Q: What does ωB97X-D3(BJ) give for gas-phase ligand exchange between WOF₄ and In(CH₃)₃ to form WO(CH₃)F₃ and In(CH₃)₂F?
A: The entropy of the singlet transition state for step 2 of 2 relative to the separated reactants at 298 K and 1 bar is -175.3 J/(mol K) and the vibrational zero-point term in H(TS) − H(separated reactants) for elementary step 2 of 2 along the singlet route is 6.5 kJ/mol.